Calculated properties

crystal  space group  case  method  remark  result
Ba2Pt2SnSbGe4  Amm2, #38  -  DFT (PBEsol)  doubtful: the average over energy may be far from the value at the Fermi level itself, and can even change the other way  DOS near EF (about ±0.4 eV) 0.328 states/eV per atom
NbPtSi  Pnma, #62  -  DFT (PBEsol)  -  DOS near EF (about ±0.4 eV) 0.581 states/eV per atom; G_Hill 93.77 GPa; VRH-averaged elastic modulus E 248.4 GPa; Poisson's ratio (Voigt–Reuss–Hill average) 0.324; polycrystalline longitudinal sound velocity 5.555 km/s; polycrystalline transverse sound velocity 2.832 km/s
Sr4Au4BiSb3  P-43m  -  DFT (PBEsol)  -  DOS near EF (about ±0.4 eV) 0.121 states/eV per atom; G_Hill 18.14 GPa; VRH-averaged elastic modulus E 49.08 GPa; max. Γ phonon freq. (computed cell) 153.0 cm-1; mixing enthalpy with respect to F-43m SrAuBi and F-43m SrAuSb 1.439 meV per atom; Poisson's ratio (Voigt–Reuss–Hill average) 0.353
Y6C2NO3  C2/m, #12  at 6 GPa  HSE06 hybrid DFT  -  DOS near EF (about ±0.4 eV) 0.116 states/eV per atom
Sn5Ge4Pb3  P3m1, #156  -  SCAN+rVV10  -  DOS near EF (about ±0.4 eV) 0.187 states/eV per atom
PbSn2HgTe4  P2/m, #10  -  r2SCAN+SOC  -  DOS near EF (about ±0.4 eV) 0.346 states/eV per atom
HfTaTi4  C2/m, #12  -  r2SCAN meta-GGA  -  DOS near EF (about ±0.4 eV) 1.087 states/eV per atom; max. Γ phonon freq. (computed cell) 278.1 cm-1
Ag3O  P-31m, #162  -  optB88-vdW  -  DOS near EF (about ±0.4 eV) 0.228 states/eV per atom